Computed values

r2SCAN predicts that IrPd3Ge2 in #72 has a states at Fermi level with spin-orbit coupling of 0.37 per eV per atom.

r2SCAN gives Mn2WSi in #225 a states at Fermi level with spin-orbit coupling of 0.23 per eV per atom and a cohesive energy with spin-orbit coupling of 4.80 eV/atom.

r2SCAN+rVV10 gives SbTe5 in #10 a states at Fermi level with spin-orbit coupling of 0.46 per eV per atom.

r2SCAN predicts that RuRh2Pt2 in #71 has a states at Fermi level with spin-orbit coupling of 1.22 per eV per atom and a cohesive energy with spin-orbit coupling of 5.39 eV/atom.

r2SCAN gives CsPdPu2S4 in #63 a states at Fermi level with spin-orbit coupling of 0.78 per eV per atom.

r2SCAN+rVV10 predicts that Sr2CaPd3Bi4 in #115 has a states at Fermi level with spin-orbit coupling of 0.51 per eV per atom.

r2SCAN predicts that Pd2PtAu2 in #166 has a states at Fermi level with spin-orbit coupling of 1.08 per eV per atom.

r2SCAN predicts that ordered Ta0.5Nb0.5Pt7 in #123 has a states at Fermi level with spin-orbit coupling of 0.85 per eV per atom and a cohesive energy with spin-orbit coupling of 5.77 eV/atom.

r2SCAN+rVV10 gives BaRhSb in P213 a states at Fermi level with spin-orbit coupling of 0.25 per eV per atom.

r2SCAN+rVV10 gives Tl2Cu2PuTe4 in #12 a states at Fermi level with spin-orbit coupling of 0.28 per eV per atom.

r2SCAN predicts that ordered CoSb0.25As0.75 in #6 has a states at Fermi level with spin-orbit coupling of 0.49 per eV per atom.

r2SCAN predicts that YPt7Sn2Ge2 in I4/mmm has a states at Fermi level with spin-orbit coupling of 0.31 per eV per atom.

r2SCAN gives Sc6BiAs3P2 in #12 a states at Fermi level with spin-orbit coupling of 0.13 per eV per atom.

r2SCAN predicts that Mg2PtIrO8 in #65 has a states at Fermi level with spin-orbit coupling of 0.41 per eV per atom and a cohesive energy with spin-orbit coupling of 4.50 eV/atom.

r2SCAN gives Ba3Ag2Sn7 in Cmmm a states at Fermi level with spin-orbit coupling of 0.42 per eV per atom.

r2SCAN gives CaRhBi in #62 a states at Fermi level with spin-orbit coupling of 0.52 per eV per atom.

r2SCAN gives Ba4RhBi in #15 a states at Fermi level with spin-orbit coupling of 0.65 per eV per atom.

r2SCAN gives Ca6Ga2Sb in Immm a states at Fermi level with spin-orbit coupling of 0.46 per eV per atom.

r2SCAN predicts that CaAu9Bi2 in #166 has a states at Fermi level with spin-orbit coupling of 0.38 per eV per atom.

r2SCAN gives La2PdPt3Zn4 in P-4m2 a states at Fermi level with spin-orbit coupling of 0.44 per eV per atom.

r2SCAN+rVV10 gives YPu3Te4 in #65 a states at Fermi level with spin-orbit coupling of 0.96 per eV per atom.

r2SCAN gives LiWPt6 in #123 a states at Fermi level with spin-orbit coupling of 0.56 per eV per atom and a cohesive energy with spin-orbit coupling of 5.38 eV/atom.

r2SCAN gives CaAu2Zn9 in #141 a states at Fermi level with spin-orbit coupling of 0.29 per eV per atom.

r2SCAN gives Sc4SiC2Sb in #187 a states at Fermi level with spin-orbit coupling of 0.27 per eV per atom.

r2SCAN+rVV10 gives cubic antiperovskite Ba3SbN in Pm-3m a states at Fermi level with spin-orbit coupling of 0.03 per eV per atom.

When Os (P63/mmc) is measured, the cohesive energy is 787 kJ/mol (enthalpy of atomization at 298 K). r2SCAN gives Os in P63/mmc a states at Fermi level with spin-orbit coupling of 0.59 per eV per atom and a cohesive energy with spin-orbit coupling of 7.79 eV/atom.

r2SCAN gives PdPtZnIn in #216 a states at Fermi level with spin-orbit coupling of 0.36 per eV per atom.

r2SCAN gives LaNi2Sn2 in #11 a states at Fermi level with spin-orbit coupling of 0.62 per eV per atom.

r2SCAN gives ordered Hf0.5Zr0.5Al in #123 a states at Fermi level with spin-orbit coupling of 0.65 per eV per atom and a cohesive energy with spin-orbit coupling of 5.13 eV/atom.

r2SCAN predicts that CsTe2O6 in #227 has a states at Fermi level with spin-orbit coupling of 0.03 per eV per atom.

r2SCAN predicts that Ba2BiZnO5 in Cmc21 has a states at Fermi level with spin-orbit coupling of 0.16 per eV per atom.

r2SCAN predicts that ScAu2Zn2 in #139 has a states at Fermi level with spin-orbit coupling of 0.36 per eV per atom.